[r2SCAN+rVV10] SbAsTe3 (space group C2/m), at 300 K: 50% thermal conductivity accumulation frequency = 27 cm-1, 90% thermal conductivity accumulation frequency = 87 cm-1
[r2SCAN+rVV10] Br2CuO2Sr2 (space group I4/mmm, No. 139): mass-specific isochoric heat capacity at 298 K = 0.368 J g⁻¹ K⁻¹
[r2SCAN+rVV10] CrPS3Se (space group C2/m, No. 12), at 600 K: 50% thermal conductivity accumulation frequency = 48 cm-1, 90% thermal conductivity accumulation frequency = 115 cm-1
[r2SCAN+U] AgMnO4Pd (space group Imma, No. 74), at 300 K: cubic-to-harmonic force ratio in percent at classical thermal displacements = 16, percent 4-phonon contribution to τ⁻¹ of heat-carrying phonons = 7, tunnelling contribution as a percentage of thermal conductivity = 7
[r2SCAN + SOC] In3ScTe6Y2 (space group C2/m, No. 12) (remark: The undoped crystal's own electrons and holes change the coefficient by 10 μV/K or more up to 10¹⁹ per cm³ at 300 K, up to 10¹⁹ at 600 K and up to 10²⁰ at 900 K, and the second set's often at heavier doping and lower temperature too. Those values, of which some even have their sign reversed, hang on the overlap, and on giving electrons and holes the same relaxation time. r2SCAN can close a real gap. HSE06 gives these bands no gap): largest principal value of the undoped σ/τ tensor at 300 K = 7.5 ×10¹⁸ per Ω m s, largest principal value of the undoped σ/τ tensor at 600 K = 11 ×10¹⁸ per Ω m s, largest principal value of the undoped σ/τ tensor at 900 K = 14 ×10¹⁸ per Ω m s, second-highest principal conductivity over scattering time at 300 K without doping = 7.2 ×10¹⁸ per Ω m s, second-highest principal conductivity over scattering time at 600 K without doping = 9.8 ×10¹⁸ per Ω m s, second-highest principal conductivity over scattering time at 900 K without doping = 13 ×10¹⁸ per Ω m s
[r2SCAN] IO9PrV2 (space group Pbcm, No. 57): upper limit of the phonon spectrum = 1024 cm-1, arithmetic mean of the phonon frequencies = 380 cm-1, T_D derived from the average phonon frequency = 730 K, largest frequency gap in the phonon band structure = 42 cm-1, zero-point energy (ZPE) = 70.7 meV atom⁻¹, mass-specific isochoric heat capacity at 298 K = 0.469 J g⁻¹ K⁻¹
[r2SCAN+rVV10 and r2SCAN] GaSSe (space group P1, No. 1) (remark: signs depend on the cell's orientation): piezoelectric polarisation per unit strain, e21 = -0.31 C/m², piezoelectric polarisation per unit strain, e22 = -0.74 C/m², piezoelectric polarisation per unit strain, e23 = -0.15 C/m², piezoelectric polarisation per unit strain, e24 = 0.27 C/m², piezoelectric polarisation per unit strain, e25 = 0.15 C/m², piezoelectric polarisation per unit strain, e26 = -0.17 C/m²
[r2SCAN] Ba2Cu2O10PtSrY2 (space group C2/m, No. 12): one-dimensional rms displacement of Ba atoms at 0 K = 0.038 Å, one-dimensional rms displacement of Sr atoms at 0 K = 0.040 Å, one-dimensional rms displacement of Y atoms at 0 K = 0.034 Å, one-dimensional rms displacement of Cu atoms at 0 K = 0.039 Å, one-dimensional rms displacement of Pt atoms at 0 K = 0.026 Å, one-dimensional rms displacement of O atoms at 0 K = 0.058 Å
[r2SCAN] F7Rb3Si (space group P4/mbm, No. 127): ion-clamped dielectric constant = 2.01, ionic dielectric constant ε_ion = 4.72, optical index n = 1.42, birefringence Δn = 0.007, normal-incidence reflectivity from ε_∞ = 0.030, electronic polarisability = 10.8 Å³ per formula unit
[r2SCAN] BaMnPr2S5 (space group I4/mcm, No. 140) (remark: 4f levels left out): calculated E_g^dir = 1.61 eV
[r2SCAN + SOC] ordered SiTe0.5Se1.5 (space group Cm, No. 8), electrons as charge carriers: largest ratio of power factor to scattering time at 300 K = 3.6 ×10¹⁰ W/(m K² s), largest ratio of power factor to scattering time at 600 K = 13 ×10¹⁰ W/(m K² s), largest ratio of power factor to scattering time at 900 K = 24 ×10¹⁰ W/(m K² s)
[r2SCAN + SOC] In3Rh (space group P4_2/mnm, No. 136), electrons as charge carriers (remark: The undoped crystal's own electrons and holes change the coefficient by 10 μV/K or more up to 10²¹ per cm³ at 300 K, up to 10²¹ at 600 K and up to 10²¹ at 900 K, and the second set's often at heavier doping and lower temperature too. Those values, of which some even have their sign reversed, hang on the overlap, and on giving electrons and holes the same relaxation time. HSE06 gives these bands no gap): S (600 K, doping 1e+18 cm⁻³) = -6 μV/K, S (600 K, doping 1e+19 cm⁻³) = -6 μV/K, S (600 K, doping 1e+20 cm⁻³) = -6 μV/K, S (600 K, doping 1e+21 cm⁻³) = -7 μV/K
[r2SCAN] LiAuF4 (lithium tetrafluoroaurate) (space group C2/c, No. 15): phonon free energy at 50 K = 54 meV atom⁻¹, phonon free energy at 100 K = 51 meV atom⁻¹, phonon free energy at 200 K = 38 meV atom⁻¹, phonon free energy at 298 K = 16 meV atom⁻¹, phonon free energy at 600 K = -90 meV atom⁻¹, phonon free energy at 1000 K = -286 meV atom⁻¹
[r2SCAN+rVV10 and r2SCAN] Mg3Te2Se (space group Cc): stiffness matrix element C44 = 12.5 GPa, stiffness matrix element C55 = 12.4 GPa, stiffness matrix element C66 = 16.7 GPa, stiffness matrix element C15 = 6.1 GPa, stiffness matrix element C25 = -5.9 GPa, stiffness matrix element C35 = 0.0 GPa
[r2SCAN] Cu2FeSnSe4 (space group I-42m): arithmetic mean of the phonon frequencies = 144 cm-1, T_D derived from the average phonon frequency = 276 K, largest frequency gap in the phonon band structure = 17 cm-1, zero-point energy (ZPE) = 26.7 meV atom⁻¹, mass-specific isochoric heat capacity at 298 K = 0.308 J g⁻¹ K⁻¹
[r2SCAN] BaGeNi (space group Pnma, No. 62) (remark: without LO-TO splitting): top zone-centre optical mode = 312 cm-1
[HSE06 + SOC] AgCuGa2Se4 (space group I-4, No. 82), free holes: largest ratio of power factor to scattering time at 300 K = 9.0 ×10¹⁰ W/(m K² s), largest ratio of power factor to scattering time at 600 K = 31 ×10¹⁰ W/(m K² s), largest ratio of power factor to scattering time at 900 K = 53 ×10¹⁰ W/(m K² s)
[r2SCAN + SOC] Lu2WO6 (space group P2/c), holes (remark: The holes are so heavy that they may hop rather than move in bands, which the calculation assumes): S (600 K, doping 1e+18 cm⁻³) = 845 μV/K, S (600 K, doping 1e+19 cm⁻³) = 646 μV/K, S (600 K, doping 1e+20 cm⁻³) = 448 μV/K, S (600 K, doping 1e+21 cm⁻³) = 248 μV/K
[r2SCAN] AsO3Sr (space group P1, No. 1) (remark: signs depend on the cell's orientation): linear electro-optic coefficient r41 = -2.70 pm/V, linear electro-optic coefficient r52 = -1.62 pm/V, linear electro-optic coefficient r63 = -1.51 pm/V, linear electro-optic coefficient r32 = 0.91 pm/V, linear electro-optic coefficient r62 = -0.77 pm/V, linear electro-optic coefficient r11 = 0.70 pm/V
[HSE06 + SOC] K2NiF4-type dicalcium silicate, free holes: S (900 K, doping 1e+18 cm⁻³) = 785 μV/K, S (900 K, doping 1e+19 cm⁻³) = 587 μV/K, S (900 K, doping 1e+20 cm⁻³) = 390 μV/K, S (900 K, doping 1e+21 cm⁻³) = 201 μV/K
[r2SCAN+rVV10] NiAs-type scandium monotelluride, at 600 K: 50% thermal conductivity accumulation frequency = 63 cm-1, 90% thermal conductivity accumulation frequency = 111 cm-1
[r2SCAN] GeLu2O5 (space group P2_1/c, No. 14), at 300 K: median MFP of heat-carrying phonons = 47 nm, median group speed of heat-conducting phonon modes = 2.6 km/s, median relaxation time of heat-carrying phonons = 16 ps
[HSE06 + SOC] ordered ZnGe0.5Si0.5P2 (space group I-4, No. 82): intrinsic conductivity normalised by the relaxation time τ at 900 K = 6.6e-05 ×10¹⁸ per Ω m s
[HSE06] Ca2Ni3O8 (space group C2/m, No. 12): ion-clamped dielectric constant = 6.11, optical index n = 2.47, birefringence Δn = 0.727, normal-incidence reflectivity from ε_∞ = 0.180, electronic polarisability = 21.6 Å³ per formula unit